First-principles data

When a (001) slab of Ta4Mo3 [C2/m] (thickness t = 14.1 Å) is calculated with DFT-PBEsol, the electronic density of states near the Fermi level (within about 0.2 eV) is 0.937 states/eV per atom.
We ran LDA (VWN) on the (110) surface of CoFe [Pm-3m] (9.9 Å film) and found that its electronic density of states near the Fermi level (within about 0.2 eV) is 0.748 states/eV per atom, its spin polarisation near the Fermi level is -57.05 % and its largest on-site spin moment is 2.784 Bohr magnetons.
We ran TASK on Sc2SbTe [R-3m] and found that its electronic density of states near the Fermi level (within about 0.2 eV) is 0.507 states/eV per atom and its avg. Fermi velocity vF is 4.961 10⁵ m/s.
When a (010) slab of Ti6TaIn5 [Cmmm] (thickness t = 6.6 Å) is calculated with DFT-HSE06, the electronic density of states near the Fermi level (within about 0.2 eV) is 1.069 states/eV per atom.
When the (10-10) surface of LaIr2PdAl4 [R-3m] (4.9 Å film) is calculated with DFT-PBEsol (remark: doubtful), the electronic density of states near the Fermi level (within about 0.2 eV) is 0.516 states/eV per atom.
When a (100) slab of MgTaRh2 [I4/mmm] (thickness t = 8.4 Å) is calculated with vdW-DF3-opt2, the electronic density of states near the Fermi level (within about 0.2 eV) is 0.833 states/eV per atom.
We ran DFT-r2SCAN on LaZr2Ga2 [I4/mmm] and found that its electronic density of states near the Fermi level (within about 0.2 eV) is 1.187 states/eV per atom.
When a (110) slab of RhPt2Ni2Al5 [P4/mmm] (thickness t = 8.3 Å) is calculated with SOGGA, the electronic density of states near the Fermi level (within about 0.2 eV) is 0.422 states/eV per atom.
We ran N12-SX on a (11-20) slab of BaSrPdGa [R3m] (thickness t = 4.4 Å) and found that its electronic density of states near the Fermi level (within about 0.2 eV) is 0.560 states/eV per atom.
When TaAl [I4_1/amd] is calculated with optB86b-vdW, the electronic density of states near the Fermi level (within about 0.2 eV) is 0.584 states/eV per atom and the avg. Fermi velocity vF is 4.847 10⁵ m/s.
We ran DFT-HSE06 on a (100) slab of ZrTaCoSi2 [I-4m2] (thickness t = 5.7 Å) and found that its electronic density of states near the Fermi level (within about 0.2 eV) is 0.338 states/eV per atom, its spin polarisation near the Fermi level is 37.16 % and its largest on-site spin moment is 1.755 Bohr magnetons.
When a (111) slab of EuPd3 (around 7 angstroms thick, outermost europium swapped out for scandium) is calculated with DFT-PBEsol, the electronic density of states near the Fermi level (within about 0.2 eV) is 1.344 states/eV per atom, the spin polarisation near the Fermi level is 60.03 % and the largest on-site spin moment is 6.381 Bohr magnetons.
When a two-dimensional (2D) nanosheet of MoVS3Se [Pm] (1L) is calculated with HISS, the electronic density of states near the Fermi level (within about 0.2 eV) is 0.263 states/eV per atom.
When the (101) surface of HfTa2Ge2 [P4/mbm] (12.5 Å film) is calculated with vdW-DF3-opt1, the electronic density of states near the Fermi level (within about 0.2 eV) is 0.480 states/eV per atom.
When a (110) slab of Zr2NbAu [P4/mmm] (thickness t = 4.8 Å) is calculated with HSE03 (remark: doubtful), the electronic density of states near the Fermi level (within about 0.2 eV) is 1.064 states/eV per atom.
We ran DFT-PBEsol on Au6Ag2In [C2/m] (remark: doubtful) and found that its electronic density of states near the Fermi level (within about 0.2 eV) is 0.250 states/eV per atom.